First-principles data

According to DD-PBE0, an O vacancy holding one H in amorphous In-Al oxide (In:Al = 2:1) (mean over sites) (remark: a learned potential made the glass; not checked against measurements) has a reaction energy per H for filling the vacancy from H2 gas (negative = favorable), charge state 0 when empty and +1 when filled, Fermi level at the CBM of 0.08 eV and a reaction energy per H for filling the vacancy from H2 gas (negative = favorable), charge state +2 when empty and +1 when filled, Fermi level at the CBM of -0.61 eV.